Computed values

DFT (r2SCAN) gives SnCdPb6Se8 in P2/m a mean Se-site bond distance (CN = 6) of 3.052 Å. DFT (r2SCAN) gives Y3ScGeBiSe2 in Pm a mean Se-site bond distance (CN = 6) of 2.963 Å.